Simulation summary

Q: What does r2SCAN+U give for monoclinic LaNiPoO6 [C2, No. 5]?
A: The electron effective mass is 3.70 electron masses.